Computed values

When the (11-20) surface of HfMoN2 (space group P-6m2) (7.3 Å film) is calculated with r2SCAN meta-GGA (remark: doubtful: it includes the strain energy of another functional's geometry), the surface energy is 1.37 J/m².

When an Al dopant on a Sn site in rhombohedral ordered Si0.5Sn0.5 (space group R-3m) (12.5% Al) is calculated with r2SCAN meta-GGA, the DOS near E_F (about ±0.4 eV) is 0.190 states/eV per atom.